{"compound": "bare Ru(0001)", "system": "reaction EtI → I* + C2H5* (EtI = iodoethane), 1.01 nm² cell", "method": "r²SCAN+rVV10", "C-I distance at the transition state (a bond that the reaction breaks) [Å]": 2.65, "lower bound on the transition state's imaginary frequency [cm-1]": 161}
{"compound": "wurtzite-type ZnO with lithium substituted on 16.7% and yttrium on 16.7% of the cation sites", "system": "zero pressure, one Zn₃₂Li₈Y₈O₄₈ SQS", "method": "r²SCAN+rVV10", "volume per cation site [Å³]": 24.34, "c/a ratio": 1.521, "mean internal parameter u": 0.3968}
{"compound": "amorphous Al₂O₃ surface with an OH density of 7.2 nm⁻²", "system": "reaction OH* + FC6H4NH2 → C6H5FN* + H2O, 1.11 nm² surface unit cell", "method": "r²SCAN+rVV10", "remark": "this method missed its lab check on barriers; one patch of a glass that a learned potential made; the slab has a lower form", "activation barrier (from the adsorbed state) [eV]": 1.56, "transition-state energy (relative to the separated reactants) [eV]": 0.12}
{"compound": "chlorine-passivated Si(100)-2×1 surface with a single Cl on every dimer atom", "system": "F atom (bonded to Si of the surface; 1.4 Å below the adsorbate-free surface's top heavy atom) of reacted XeF2 (split into Xe (with no bond to the surface) and 2 × F (on Si)), 0.85 nm⁻² coverage", "method": "HSE06 ΔSCF on r²SCAN+rVV10 geometries", "remark": "its lab check passed, but had no case like this; other products may be lower", "core-level F 1s binding energy (from the vacuum level of the adsorbate-free surface, calibrated to one measured line) [eV]": 691.54}
{"compound": "reactant complex of the gas-phase abstraction Ta((CH3)3CN)(N(CH3)2)3 + H → Ta((CH3)3CN)(CH3NCH2)(N(CH3)2)2 + H2", "system": "multiplicity = 2", "method": "PBE0-D3(BJ)//ωB97X-D3(BJ)", "remark": "not checked against measurements", "enthalpy at 298 K relative to the separated reactants [kJ/mol]": -39.0}
{"compound": "Ta3Sn", "space_group": "Pm-3n", "system": "r2SCAN structure", "method": "HSE06 + Boltzmann transport with a constant mean free path", "remark": "the same calculation in r2SCAN missed its lab check", "apparent carrier density from the size of the mean Hall coefficient at 295 K [×10²² cm⁻³]": 1.59, "Hall mobility at 295 K per nm of mean free path [cm²/(V s)]": 3.22}
{"compound": "polar orthorhombic (Pca21) HfO₂ with Gd on 12.5% of the cation sites and Nb on 12.5% of the cation sites", "system": "zero external stress, one Hf₂₄Gd₄Nb₄O₆₄ SQS supercell, one domain, index 1 for the long axis and 3 for the polar axis, pointing along P relative to fluorite", "method": "DFT-PBEsol", "remark": "not checked against measurements", "piezoelectric constant e33 [C/m²]": -1.70, "piezoelectric constant e31 [C/m²]": -2.02, "piezoelectric constant e32 [C/m²]": -1.66, "piezoelectric constant e15 [C/m²]": -0.31, "piezoelectric constant e24 [C/m²]": 0.83}
{"compound": "alpha-quartz SiO₂", "space_group": "P3₂21", "system": "Sn replacing Si, energetically preferred configuration in each charge state", "method": "DFT-HSE06", "remark": "not checked against measurements", "relaxation volume (charge 0) [Å³]": 13.4, "slope of the formation energy with tensile biaxial strain in the (001) plane (charge 0) [meV/%]": -49, "slope of the formation energy with tensile strain under uniaxial stress along [100] (charge 0, minimum over orientations) [meV/%]": -39, "slope of the formation energy with tensile strain under uniaxial stress along [100] (charge 0, maximum over orientations) [meV/%]": 7}